{"compound": "InGaZnO4 in the amorphous state", "system": "Zn atom (bonded to 4 O at 1.93 to 2.05 Å), pristine, quenched model 8", "method": "HSE06 on r2SCAN geometries", "remark": "such values missed their lab check; a learned potential made the glass", "electric quadrupole interaction constant C_Q(⁶⁷Zn) [MHz]": -24.4}
{"compound": "methylated amorphous SiO2 (a model of SiOCH), with 2.8 Si-CH3 and 1.4 OH per nm²", "system": "1,2-ethanedithiol adsorbed, 1.45 nm² cell", "method": "ωB97M-V//r2SCAN+rVV10", "remark": "not checked against measurements; one patch of a glass that a learned potential made; the slab may have a lower form", "molecular ΔE_ads (negative for binding) [eV]": -0.82}